- monoclinic HfO2 [P21/c], interstitial hydrogen atom, +1 charge state, 1 × 10²⁰ defects per cm³, excluding scattering by free carriers, isotropic average: PBEsol (partly with r2SCAN force constants) + T-matrix and Boltzmann transport (remark: the same calculation in r2SCAN missed its lab check on dopants that give free carriers; the defect's scattering is probably a little low; the host's anharmonic force constants fit less well than usual) lattice thermal conductivity at 300 K (with only the defect's force-constant change, as if it had no mass) 12.5 W/(m K)
- clean W(110), NH3 adsorbed on a full inhibitor layer of aniline (bound by aniline → C6H6N* + ½ H2; 2.0 per nm²), lateral cell area: 1.48 nm²: r2SCAN+rVV10 (remark: the reference surface relaxed to a lower form) shortest distance from the molecule's N to the surface's W 2.30 Å, shortest distance from the molecule's H to the surface's N 2.10 Å, net Bader charge of the adsorbed molecule 0.04 e
- supported Ir_2 cluster on bare GaN(10-10), lowest-energy structure found, unreacted with the surface: HSE06+D3(BJ)//r2SCAN+rVV10 (remark: the same calculation in r2SCAN+rVV10 missed its lab check) binding energy per atom against isolated adatoms (positive if bound) 0.93 eV, energy to detach one atom as an isolated adatom 1.87 eV, binding energy per atom against free atoms (positive if bound) 4.49 eV
- Au3In [Pmmn], with lattice parameters ordered a < b: r2SCAN with spin–orbit coupling (remark: not checked against measurements) electron-phonon coupling constant λ 0.688, transport electron-phonon coupling constant λ_tr (along a) 0.729, transport electron-phonon coupling constant λ_tr (along b) 0.796, transport electron-phonon coupling constant λ_tr (along c) 0.716, logarithmic average phonon energy ω_log 5.24 meV
- the gas-phase oxidative addition RhCp + H2O → RhHCp(OH): r2SCAN-D4//ωB97X-D3(BJ) (remark: the same calculation in ωB97M-V missed its lab check on transition metals' reaction enthalpies) reaction enthalpy at 298 K -153.4 kJ/mol
- a-InZnO (In:Zn = 1:1), O atom (bonded to 4 In; 3.19 Å from the defect) at interstitial H (charge -1; as a hydroxyl; nearest metals In at 2.6 Å, Zn at 2.6 Å, In at 2.6 Å, Zn at 2.7 Å and In at 2.9 Å): DFT-r2SCAN (remark: such values missed their lab check; a learned potential made the glass; it may ionize in a larger cell; metals trap two of the electrons, and in HSE06 such forms are almost never as stable as charge +1) quadrupole coupling C_Q of ¹⁷O -2.63 MHz, field-gradient asymmetry η 0.52
- α-cristobalite SiO2(101) surface with 4.9 single silanol groups per nm², band of the skeletal bend at Hf bonded to three N and two O (mixed with the skeletal bend at N bonded to two C and Hf; torsion of CH3 bonded to N; one mode per cell) at the reacting site after the step O-H* + Hf(NEtMe)4 → O-Hf(NEtMe)3* + HNEtMe, lateral cell size 1.6 nm²: rev-vdW-DF2 (remark: such values missed their lab check in r2SCAN+rVV10; the product may have lower forms; less sure, as it couples to atoms that were held) harmonic wavenumber 305 cm-1
- ZnO, interstitial hydrogen atom next to an interstitial hydrogen atom, charge 0, C3v symmetry, local vibrational mode: the 2nd highest of 3, mainly a rattling of the whole H2 molecule, 2-fold degenerate: DFT-r2SCAN harmonic wavenumber 943 cm-1, harmonic wavenumber (from the fewer displacements used to compare functionals) 947 cm-1, harmonic wavenumber (D in place of H at both of the defect's H) 690 cm-1
- InAs, interstitial silicon atom, 1×10²⁰ cm⁻³ of defects in the +2 charge state, neglecting phonon-carrier scattering: HSE06 (partly with r2SCAN force constants) + T-matrix and Boltzmann transport (remark: the same calculation in r2SCAN missed its lab check on dopants that give free carriers; the defect's scattering is probably a little low) mean phonon-defect scattering rate from the force-constant change alone (0.5 THz) 0.016 ns⁻¹, mean phonon-defect scattering rate from the force-constant change alone (1 THz) 1.2 ns⁻¹, mean phonon-defect scattering rate from the force-constant change alone (1.5 THz) 38 ns⁻¹, mean phonon-defect scattering rate from the force-constant change alone (2 THz) 89 ns⁻¹
- N at the Ir(111)/Ti(0001) coincidence interface, one impurity atom per 1.02 nm², near-coincidence match of 16:13 surface cells, in-plane rotation 13.9°, misfit accommodated by straining the titanium 2.7% and 2.7%: DFT-r2SCAN (remark: this method missed its lab check; an idealized interface, with no sites tried inside the Ti; the interface's composition is only metastable; a lower structure may exist; the conductor would break within itself first) Rice-Wang change in the work of separation per solute atom (negative if embrittling) (solute on the Ir fracture surface) 1.96 eV, change in the work of separation per area (solute on the Ir fracture surface) 0.31 J/m²
- H interstitial in amorphous In-Ga-Zn-O (In:Ga:Zn = 3:1:2), 168-atom cell, configuration 1, Fermi energy at the conduction band edge, ½H2 reference: HSE06 (relaxed in HSE06) (remark: a learned potential made the glass; not checked against measurements) formation energy at the most stable site (charge +1) -1.31 eV, formation energy at the most stable site (charge -1, counting only the hydride at -1) 0.86 eV, formation energy at the most stable site (charge -1, as a hydroxyl beside two trapped electrons) 0.60 eV
- reactant complex of the gas-phase ligand exchange Co(acac)2 + BH3 → CoH(acac) + BH2OC(CH3)(CHC(CH3)(O)), quartet; acac: acetylacetonate: PBE0-D3(BJ)//ωB97X-D3(BJ) (remark: not checked against measurements) enthalpy at 298 K relative to the separated reactants -94.3 kJ/mol
- pristine TiN(100), MoOCl4 adsorbed on a full inhibitor layer of acetylacetone (enol) (bound by Hacac → C5H7O2* + ½ H2; 3.4 per nm²), less one molecule per cell,, lateral cell area: 1.78 nm²: transition-state theory on optB88-vdW//r2SCAN+rVV10 (remark: not checked against measurements; its electronic state is in doubt; with estimated vibrations) Arrhenius activation energy of molecular desorption (400 °C) 2.77 eV, log10 of the rate constant of molecular desorption in s⁻¹ (250 °C) -7.8, log10 of the rate constant of molecular desorption in s⁻¹ (400 °C) -1.9, log10 of the rate constant of molecular desorption in s⁻¹ (550 °C) 1.9
- Al2Ti [Cmmm], stoichiometric crystal, with the a axis shorter than b: RPBE + transition-state theory with r2SCAN vibrations (remark: the same calculation in r2SCAN missed its lab check on diffusion in compounds; a lower path may exist) Arrhenius activation energy at 300 °C of the net-transport (not tracer) diffusivity of whole formula units (along a) 3.46 eV, log10 of the net-transport (not tracer) diffusivity of whole formula units in cm²/s at 100 °C (along a) -46.8, log10 of the net-transport (not tracer) diffusivity of whole formula units in cm²/s at 300 °C (along a) -30.5, log10 of the net-transport (not tracer) diffusivity of whole formula units in cm²/s at 400 °C (along a) -26.0
- carbon-doped SiGe (F-43m) with a dopant concentration of 2.2×10²⁰ atoms/cm³ (0.926% of the germanium replaced), periodically doped ordered alloy, neutral impurities, r2SCAN cell parameters from before doping, excluding SOC: LAK on r2SCAN geometries (remark: not checked against measurements) energy of the conduction valley at L relative to the band edge (undoped host) 0.451 eV, change on doping in the energy of the conduction valley at L relative to the band edge -0.086 eV
- 4H polytype of SiC (P6₃mc) with tin substituted for 2.78% of its carbon atoms (1.3×10²¹ dopants per cm³), neutral impurity under periodic boundary conditions, hexagonal-layer site surrounded by 4 Si, site-symmetry group 3m, cell held at the undoped r2SCAN lattice, without spin-orbit coupling: LAK on r2SCAN geometries (remark: not checked against measurements; another form is close in energy, and other methods may prefer it) band velocity relative to the undoped band's (corrected for the array's band folding, conduction band, at the level that one electron per dopant would reach) 0.98, spectral weight kept by the unfolded band (conduction band, at the level that one electron per dopant would reach) 76 %, share of the band on Sn (conduction band, at the level that one electron per dopant would reach) 4.9 %, share of the band on the replaced atom before doping (conduction band, at the level that one electron per dopant would reach) 0.7 %
- the intermediate in the aqueous cleavage of the Sn-O bond of Sn(OH)3-OGa(OH)2(H2O) (a cluster model of an oxide of In, Ga, Zn or Sn, such as IGZO or ITO) by HF, 3 further explicit waters, etchant at 1 mol/L, a path on which the metal first binds the new group; at this point: with the bond whole and a new group other than water on the metal: ωB97M-V/SMD//B3LYP-D4 Sn-O Wiberg bond order (bond to the leaving group) 0.36, intrinsic atomic orbital charge on the central Sn 2.00 e, intrinsic atomic orbital charge on the leaving O -0.84 e, Sn-F Wiberg bond order (new bond) 0.46
- gaseous TaF4Cl, name: chlorotetrafluorotantalum: binary-encounter-Bethe (BEB) theory on Hartree-Fock orbitals with an ωB97M-V threshold (remark: not checked against measurements; Hartree-Fock's electronic state may differ from DFT's) peak total electron-impact ionization cross section 9.33 Å², electron energy at the peak of the ionization cross section 108 eV
- Si3N4 (amorphous, surface F: 4.3 nm⁻², surface NH: 4.3 nm⁻²), etch step (*N)SiF3 + HF(g) + HF(g) → *NH + HF(g) + SiF4(g) (HF breaking the last Si-N back bond, with a second HF as the proton's relay; once the site has reacted with 2 HF), initial coordination shell of the reacting Si: 3 F at 1.57, 1.57 and 1.58 Å plus 1 N at 1.68 Å, scissile bond 1.68 Å, supercell area 1.16 nm²: rev-vdW-DF2//r2SCAN+rVV10 (remark: r2SCAN+rVV10 missed its lab check on barriers; a higher saddle may lie on the way; its edge-sharing tetrahedra may be unusually reactive; one patch of a glass that a learned potential made; one site of one small amorphous model; the reference surface relaxed to a lower form; the surface is metastable, as it has a lower form) transition-state energy (relative to the separated reactants) 0.03 eV, reverse barrier (from the adsorbed products) 1.05 eV
- the reaction SiH3CH3* → SiH2CH3* + H* on Si-terminated TaSi2(10-12): rev-vdW-DF2 (remark: this method missed its lab check; a reactant or product has no intact minimum) energy of the transition state relative to the gas-phase reactant -0.77 eV
- clean Ru(0001), Si atom (bonded to 2 Cl, and to 3 Ru of the surface) of intact adsorbed SiCl2, surface concentration Γ = 0.99 nm⁻²: r2SCAN+rVV10 (remark: at best metastable, as a reacted form is lower) shortest bond length Si-Cl 2.06 Å, longest bond length Si-Cl 2.22 Å, shortest bond length Si-Ru (to the surface) 2.34 Å, longest bond length Si-Ru (to the surface) 2.83 Å, height above the adsorbate-free surface's top heavy atom 1.9 Å
- gas-phase reaction La(OtBu)3 → La(OtBu)2 + OtBu: CCSD(T)//PBE0-D3(BJ) (remark: not checked against measurements) bond dissociation enthalpy at 298 K 457.1 kJ/mol
- Si-Si cleavage by F⁻(aq) in SiGe modeled as the SiH2(OH)-Si(SiH3)(GeH3)2 cluster, associative attack at 1 molar etchant, with 3 more water molecules included explicitly: PBE0-D3(BJ)/SMD//B3LYP-D4 (remark: this method missed its lab check) Gibbs energy barrier at 25 °C (largest rise from the reactants or any minimum reached first) 54.8 kJ/mol, log10 of the Eyring rate per bond in s⁻¹ (25 °C, 1 mol/L of etchant) 3.2
- diamond-cubic Ge [Fd-3m], Pt on Ge's site, net spin 0 μB at charge 0 and 1 μB at charge -1: HISS (remark: the spin is unsure; such values missed their lab check) emission width at 0 K (electron capture at charge 0) 0.07 eV
- gaseous Ir(Me-amd)2⁺, singlet, cation of: bis(N,N'-dimethylacetamidinato)iridium: B2GP-PLYP-D3(BJ)//ωB97X-D3(BJ) (remark: a ground state's spin is unsure) electronic energy of the triplet relative to the singlet 0.40 eV
- an O vacancy with added H near the interface of amorphous Al2O3 on amorphous InGa3Zn2O8, 4.9 Å into the amorphous InGa3Zn2O8 from interface 1: DFT-HSE06 (remark: one site in one model; one charge is only metastable; the glass itself may hold the carrier; the passivant doesn't stay bonded at the defect; includes a wider rearrangement of the stack; its depth differs with its charge; this method missed its lab check) transition level above valence band of amorphous InGa3Zn2O8 (+3/+2) 3.20 eV
- clean Ag(111), ordered monolayer of the phosphonic acid C10H6F17O3P (R-PO(OH)2 → RPO3H* + ½ H2, R = 1H,1H,2H,2H-perfluorodecyl), coverage 2.78 molecules nm⁻², 1 per surface cell: r2SCAN+rVV10 on rev-vdW-DF2 geometries (remark: not checked against measurements) reaction energy per molecule (from the uncoated surface and the gas, negative if favourable) -2.15 eV, work function of the uncoated surface 4.53 eV
- Ta_Al in Al3Ti(110) (Al-terminated, top-plane site): rev-vdW-DF2 height of Ta above the clean surface's top atoms 0.00 Å, displacement of Ta from the lattice site 0.00 Å, distance from Ta to the nearest Al 2.66 Å, distance from Ta to the nearest Ti 2.76 Å, Bader charge of Ta -0.87 e, largest displacement of a host atom 0.10 Å
- initially bare cubic TaN(100), after adsorbing 7.8 Cl per nm², reaction 1/2 Cl2(g) → Cl(surface), 0.77 nm² cell: RPBE//r2SCAN+rVV10 (remark: not checked against measurements; r2SCAN+rVV10's magnetism here may be an artefact; the starting surface has a lower form) mean reaction energy (from zero up to this coverage) -2.08 eV, mean reaction energy (from 5.2 per nm² up to this coverage) -1.59 eV
- amorphous InGaZnO4, O atom (bonded to 1 In, 1 Ga and 2 Zn at 1.88 to 2.44 Å), defect-free, quenched sample 7: LAK on r2SCAN geometries (remark: such values missed their lab check; a learned potential made the glass; the sign means little, as η is near 1) quadrupole coupling C_Q of ¹⁷O 2.09 MHz
- gas-phase dissociation PO(OMe)2⁻ → PO(OMe) + OCH3⁻: ωB97M-V//ωB97X-D3(BJ) (remark: not checked against measurements) dissociation energy at 0 K 2.59 eV
- ScAl7N8 [Cm], interstitial oxygen atom, alloy with ordered site occupancies: DFT-HSE06 distance from the O atom to its nearest neighbour, N (charge +2) 1.24 Å, distance from the O atom to its nearest neighbour, N (charge +1) 1.37 Å, distance from the O atom to its nearest neighbour, N (charge 0) 1.48 Å, distance from the O atom to its nearest neighbour, Al (charge -2) 1.84 Å